* Al3GaIn2Sb2As4 (space group Cm): LDA (remark: doubtful: it includes the strain energy of another functional's geometry) mixing energy relative to In2GaAl3Sb6 and In2GaAl3As6 in the Cm structure 9.678 meV/atom